non-crystalline SiO2 with 4.1 surface OH groups per square nanometer, reaction OH* + BuNH2 → C4H10N* + H2O (BuNH2 = butylamine), 1.45 nm² surface unit cell, gas-phase pressure of 10 Pa; transition-state theory on HSE06-D3(BJ)//r²SCAN+rVV10 (remark: r2SCAN+rVV10 missed its lab check on sticking probabilities; a lower path may exist; one patch of a glass that a learned potential made; the slab has a lower form); Arrhenius activation energy of the surface reaction starting from the adsorbed state at 250 °C: 1.74 eV; decadic logarithm of the rate coefficient in s⁻¹ for reaction out of the adsorbed state at 250 °C: -4.3; base-10 logarithm of the reverse rate coefficient in s⁻¹ at 250 °C: 8.5; log10 of the reactive sticking probability at 250 °C: -10.1